Calculated properties

[r2SCAN meta-GGA] amorphous InGaZnO4 (cooled at 270 K/ps), Ga atom (bonded to 4 O at 1.84 to 1.93 Å), defect-free, quenched sample 3 (remark: such values missed their lab check; a learned potential made the glass): quadrupole coupling C_Q of ⁷¹Ga = 23.7 MHz, field-gradient asymmetry η = 0.29